Computed values

Formula & Space group & Theory & Result \\
\hline
Pd2Tl3 & P-3m1 & r²SCAN & D$_{calc}$ 12.34 g/cc; mean nearest-neighbour (NN) spacing 2.826 angstrom; lattice parameter a 4.761 angstrom; unit cell dimension c 5.664 angstrom; mean first-shell distance ⟨R⟩ for the Tl site 3.078 angstrom \\
Ru$_{6}$Nb$_{3}$TaLa$_{2}$ & I4mm, no. 107 & r²SCAN & D$_{calc}$ 10.29 g/cc; mean nearest-neighbour (NN) spacing 2.721 angstrom; lattice parameter a 4.465 angstrom; unit cell dimension c 21.76 angstrom; average distance d$_{avg}$ from Nb to the 8 nearest atoms 2.701 angstrom; average distance d$_{avg}$ from Ta to the 8 nearest atoms 2.699 angstrom \\